According to r2SCAN, V_Be (q = 0) in BeLiAs (P63mc, hexagonal) (72-atom supercell, referenced to the pure elements) has an E_form of 1.24 eV.
According to SCAN+rVV10, V_Fr (q = 0) in Fr2SiCl6 (Fm-3m, cubic) (36-atom supercell, referenced to the pure elements) (remark: doubtful: it includes the strain energy of another functional's geometry) has an E_form of 6.11 eV.
According to LDA, V_Br (q = 0) in CdK4Br6 (R-3c, rhombohedral) (44-atom supercell, referenced to the pure elements) (remark: doubtful: it includes the strain energy of another functional's geometry) has an E_form of 4.10 eV.
At the HSE06 level, V_Ta (q = 0) in Mo4W3Ta (Pmmm, orthorhombic) (32-atom supercell, referenced to the pure elements) (remark: doubtful: it includes the strain energy of another functional's geometry) shows an E_form of 5.39 eV.
According to PBEsol, V_Ge (q = 0) (site 2 of 3) in ScGe3 (Cmcm, orthorhombic) (32-atom supercell, Ge-rich conditions) has an E_form of 1.48 eV.
According to PBEsol, V_P (q = 0) (site 5 of 5) in ordered In0.125Ga0.875P0.625As0.375 (Cm, monoclinic) (32-atom supercell, referenced to the pure elements) has an E_form of 3.03 eV.
According to vdW-DF-cx, Ru_Y (q = 0) in Ga4Ni3RuY2 (P-4m2, tetragonal) (30-atom supercell, referenced to the pure elements) (remark: doubtful: it includes the strain energy of another functional's geometry) has an E_form of 4.10 eV.
According to HSE06, a neutral Te vacancy in Pd2AuTe6 (P-31m) (27-atom cell, from the pure elements) (remark: doubtful: it includes the strain energy of another functional's geometry) has an E_form of 0.30 eV.